Calculated properties

zinc-blende AsGa, V$_{\mathrm{As}}$-Si$_{\mathrm{As}}$ complex, charge -1, spin 1/2, about C1 symmetry, nucleus: As with 4 Ga at 2.45 to 2.49 Å, 2.49 Å from the atom with the most spin; r2SCAN on HSE06 geometries (remark: this charge is never the stable one; the isotropic part lacks core polarization; in a test radical the isotropic part was over 25% off the all-electron value); isotropic part of the ⁷⁵As hyperfine interaction: 130 MHz; axial hyperfine interaction parameter b for ⁷⁵As (where A∥ = a + 2b): 17.1 MHz